Calculated properties

the aqueous cleavage of the Si-O bond of Si(OSiH3)2F-OSiH3 (a cluster model of SiO2) by HF, 3 further explicit waters, etchant at 1 mol/L, an alternative to the lowest path found, associative path
functional: PBE0-D3(BJ)/SMD//B3LYP-D4
remark: this method missed its lab check
maximum Gibbs energy rise from the reactants or any minimum to a later transition state at 25 °C: 53.2 kJ mol⁻¹

clean W(110), reaction Ta(NtBu)(NMe2)3 → Ta(NMe2)3* + NtBu* (Ta(NtBu)(NMe2)3 = (tert-butylimido)tris(dimethylamido)tantalum), slab cell with a surface area of 1.13 nm²
functional: rev-vdW-DF2//r2SCAN+rVV10
remark: not checked against measurements
reaction energy to the adsorbed products relative to the separated reactants (annealed surface): -4.88 eV

Si2H6* + F* -> SiH3SiH2* + HF* step on the Si-terminated C54-TiSi2(111) slab
functional: rev-vdW-DF2
breaking Si-H bond distance at the TS: 1.90 Å
length of the forming H-F bond in the transition state: 1.19 Å
ν‡ (magnitude of the imaginary frequency, fixed slab): 1041 cm^-1
q_Bader(ads) at the TS: -0.66 e
zero-point vibrational energy correction to the forward reaction barrier: -0.08 eV

α-cristobalite SiO2(101) with 4.9 single Si-OH groups per nm², reaction O-AlMe(OiPr)* + NH3 → O-Al(NH2)(OiPr)* + CH4 (co-reactant's ligand exchange; following O-H* + AlMe2(OiPr) → O-AlMe(OiPr)* + CH4; the grafted Al is bonded to one O and one OH of the surface), lateral cell area of 1.63 nm²
functional: r2SCAN+rVV10
TS distance between the H and C atoms that become bonded: 1.41 Å
TS distance between the Al and N atoms that become bonded: 1.87 Å
TS bond length of the N–H bond that is cleaved: 1.38 Å
TS bond length of the Al–C bond that is cleaved: 2.13 Å
lower bound on the imaginary frequency of the transition state: 1324 cm^-1

pristine TiC (100) facet, surface Ti atom (bonded to 6 C; 2.2 Å below the surface's top heavy atom; one of 13 alike)
functional: r2SCAN ΔSCF on r2SCAN+rVV10 geometries
remark: its lab check passed, but had no case like this
titanium 2p3/2 core-electron binding energy shift (ΔCEBE) from the same level in the substrate: 0.02 eV
initial-state part of BE(Ti 2p3/2) − BE(substrate Ti 2p3/2): 0.02 eV
final-state term of ΔEB(Ti 2p3/2) relative to the substrate peak: 0.00 eV

Ir(111), with a quarter layer of O in fcc hollows (2×2), N atom (bonded to 2 H, and to 2 Ir of the surface) of intact adsorbed NH2, coverage 0.98 per nm²
functional: r2SCAN+rVV10
interatomic distance between bonded N and H atoms: 1.02 Å
shortest N–Ir_surf bond distance: 2.05 Å
N-Ir bond length to surface (max): 2.11 Å
height relative to the topmost heavy atom of the surface before adsorption: 0.5 Å

Li2AuSb in F-43m, No. 216, r2SCAN-optimized geometry
functional: r2SCAN + SOC + Boltzmann transport with a constant mean free path
remark: the same calculation in r2SCAN missed its lab check; the lattice has imaginary phonons at 295 K in one or more functionals
ordinary Hall coefficient for ωcτ ≪ 1 at 295 K (RH < 0 for electrons): -95.1 ×10⁻¹⁰ m³/C

Mo adatom on F-precovered Mo(321) (5.4 F/nm²), lateral cell area: 1.11 nm²
functional: r2SCAN+rVV10//rev-vdW-DF2
remark: the same calculation in rev-vdW-DF2 missed its lab check on clean surfaces
E_f vs. bulk Mo: 1.20 eV
weakening of adsorption relative to the clean surface (positive if weaker): 0.62 eV

C-substituted anatase TiO2 (1 C on Ti sites per 8 formula units), stress-free, space group P1, the ideal anatase cell's axes a ≤ b, single domain at 0 K and fixed strain
functional: PBEsol
remark: the same calculation in r2SCAN+rVV10 missed its lab check; the cell is polar, so this may be a frozen ferroelectric's response
minimum principal static relative permittivity: 22.0
principal static dielectric constant ε2 (ε1 ≤ ε2 ≤ ε3): 37.4
static relative permittivity εr (maximum principal value): 44.7

single Mo adatom on Ge-substituted Cu(111) (Ge in 1/4 of the top layer)
functional: transition-state theory on r2SCAN+rVV10
remark: not checked against measurements; the added element's arrangement is assumed; only a scale, as the barrier is under 3 kT
single-path hopping rate in the most favourable direction at 25 °C: 1.4e+11 s⁻¹
single-path hopping rate in the most favourable direction at 100 °C: 2.4e+11 s⁻¹
single-path hopping rate in the most favourable direction at 250 °C: 4.5e+11 s⁻¹
single-path hopping rate in the most favourable direction at 400 °C: 6.3e+11 s⁻¹

Si dangling bond back-bonded to two N and one O near the Si2N2O/Si(001) interface, 3.5 Å into the amorphous Si2N2O from interface 1, total charge 0, reaction: Si• + HF → Si-F + H
functional: RPBE
remark: one path at one site in one model; the released atom ends up bonded, not free; an end point may not be fully relaxed; not checked against measurements
EIS relative to neutral DB + HF(g): 0.48 eV
transition-state energy, ETS, with the bare neutral dangling bond and HF in the gas phase as the energy zero: 1.36 eV
final-state energy relative to the isolated neutral dangling bond and gas-phase HF: -0.07 eV
reaction energy for infinitely separated reactants and products: -0.22 eV

Pca2_1 HfO2 (110) slab in vacuum (8 cation layers), polar c axis, 3 O adsorbed as peroxide per 36 Å² cell on each surface
functional: r2SCAN+rVV10
remark: not checked against measurements
mean metal–ligand bond distance ⟨d⟩ in metal layer 7 numbered from the termination with the higher vacuum level: 2.130 Å
mean metal–ligand bond distance ⟨d⟩ in metal layer 8 numbered from the termination with the higher vacuum level: 2.104 Å

gaseous Mn2(CO)10, name: dimanganese decacarbonyl
functional: binary-encounter-Bethe (BEB) theory on Hartree-Fock orbitals with an ωB97M-V threshold
remark: not checked against measurements; its ionization threshold is unsure; Hartree-Fock's electronic state may differ from DFT's
electron-impact ionization rate constant (Maxwellian EEDF, Te = 2 eV): 4.7e-16 m³/s
electron-impact ionization rate constant (Maxwellian EEDF, Te = 3 eV): 3.2e-15 m³/s
electron-impact ionization rate constant (Maxwellian EEDF, Te = 5 eV): 2.2e-14 m³/s
electron-impact ionization rate constant (Maxwellian EEDF, Te = 10 eV): 1.4e-13 m³/s

wurtzite CoO(0001) with 5.7 bridging OH per nm² (a model of native cobalt oxide), reaction MoCl5 → MoCl4* + Cl* at a full inhibitor layer of acetic acid (bound by AcOH + OH* → C2H3O2* + H2O; 5.7 per nm²), slab cell with a surface area of 1.40 nm²
functional: r2SCAN+rVV10
remark: not checked against measurements; a higher saddle may lie on the way; from a constrained structure, not a true saddle; its electronic state is in doubt; the constraint may raise the top
apparent activation energy relative to the separated reactants: 1.45 eV
change in transition-state energy due to the inhibitor (inhibited − uninhibited, most favorable site on each): 5.54 eV

the gas-phase reaction AlH2F → AlH2 + F
functional: ωB97M-V//PBE0-D3(BJ)
remark: not checked against measurements
enthalpy of bond dissociation at 298 K: 664.6 kJ mol⁻¹
reaction Gibbs free energy at 298 K and 1 bar: 625 kJ mol⁻¹
reaction Gibbs free energy at 500 K and 1 bar: 598 kJ mol⁻¹
reaction Gibbs free energy at 700 K and 1 bar: 571 kJ mol⁻¹

Ca-Ti co-doped wurtzite AlN with 4.17% Ca and 4.17% Ti on the cation sites, zero stress, single Al44Ca2Ti2N48 SQS, lowest-energy unconstrained switching path found, 48 f.u. reversed
functional: HSE06 on r2SCAN+rVV10 geometries
remark: not checked against measurements
energy barrier to polarisation reversal, ΔEb: 77.4 meV per formula unit